{"formula": "S substituting for Co at the coincidence interface of Si-terminated CoSi₂(111) with Ti(0001)", "case": "interfacial solute density of one atom per 0.86 nm², 7:12 surface cells in coincidence at 10.9°, titanium layer strained by -2.2% and -2.2%", "xc": "RPBE", "remark": "not checked against measurements; an idealized interface, with no sites tried inside the Ti; the partner has distorted; a lower, rearranged form isn't counted; may depend strongly on the coverage; the interface was relaxed in a higher electronic state", "energy change on moving the solute from a substitutional site in bulk CoSi₂ to the most stable segregation site [eV]": -0.15}
{"formula": "Cl occupying an interfacial Si site in the coincidence-matched Si-terminated CoSi₂(111)/N-terminated WC-type TaN(0001) heterostructure", "case": "most open Si site substituted (one solute per 0.86 nm²), 7:12 commensurate cells, misorientation 10.9°, TaN strains -2.2% and -2.2%", "xc": "r2SCAN", "remark": "not checked against measurements; an idealized interface, with no sites tried inside the TaN; a lower structure may exist; the clean interface may be only metastable", "solute segregation energy, referenced to a substitutional site in bulk CoSi₂ (negative values favour segregation) [eV]": -0.90}
{"formula": "Al substituting for Si at the Σ3 (112)[1-10] symmetric tilt grain boundary in fluorite CoSi2", "case": "one solute atom per 1.04 nm²", "xc": "RPBE", "remark": "not checked against measurements", "energy change on moving the solute from a substitutional site in bulk CoSi₂ to the most stable segregation site [eV]": -0.47}
{"formula": "P substituting for Co at the coincidence interface of Si-terminated CoSi2(111) with bcc Ta(110)", "case": "solute on the most open Co site, interfacial coverage 1 atom / 1.22 nm², surface cells matched 5:8, rotation 24.7°, Ta strained 0.5% and -1.5%", "xc": "r2SCAN", "remark": "not checked against measurements; an idealized interface, with no sites tried inside the Ta", "solute segregation energy, referenced to a substitutional site in bulk CoSi₂ (negative values favour segregation) [eV]": 0.24}